Formula & Case & Theory & Remark & Result \\
\hline
clean, dimerized Si$_{0.5}$Ge$_{0.5}$(100) with p(2x2) dimer buckling & F atom (in F5W; bonded to W; F-W 1.85 Å; one of 3 alike) of reacted WF6 (split into F5W (on Ge and Si) and F (on Si)), surface coverage 0.82 nm⁻² & r2SCAN on r2SCAN+rVV10 geometries & one random arrangement of the alloy; other products may be lower & ground-state partial charge on F from Bader analysis -0.59 e; range of initial-state F 1s core-level shifts among like atoms (max − min) 0.27 eV \\
Ge & Bi–H complex ($\mathrm{Bi_{Ge}}$–$\mathrm{H_{i}}$), lowest-energy configuration for each charge state & HSE06 & - & algebraically smallest eigenvalue of P$_{ij}$, the elastic dipole tensor, in the 0 charge state (positive if the crystal expands) 7.5 eV; intermediate eigenvalue of the elastic dipole tensor in charge state 0 (positive for lattice expansion) 7.5 eV; largest principal value of the elastic dipole tensor in charge state 0 (positive for lattice expansion) 10.2 eV \\
transition state of the gas-phase protolysis TiCpCl3 + HCl → TiCl4 + CpH & on the singlet surface & ωB97X-D3(BJ) & - & incipient H–C bond distance 1.47 Å; H–C Mayer bond order (forming bond) 0.34 \\
SiH3 adsorbed on Si-terminated tetragonal WSi2(112) precovered with 4.0 N(CH3)2 per nm² & 1.24 nm² cell & optB88-vdW//rev-vdW-DF2 & the same calculation in rev-vdW-DF2 missed its lab check on clean surfaces; an adsorbed state may be short-lived & ΔE$_{ads}$ relative to the clean surface (positive = weaker adsorption) 0.37 eV \\